At the vdW-DF2 level, Si2H6 adsorbate on a distorted, bare cubic TaN(100) slab (molecularly adsorbed at 0.65 per nm²) (remark: distant slab atoms move, so it may depend on the cell's size; the thin slab distorts; the surface is metastable, as it has a lower form; at best metastable, as a reacted form is lower in r2SCAN+rVV10) shows a d_min(H_ads-Ta_surf) of 1.94 Å.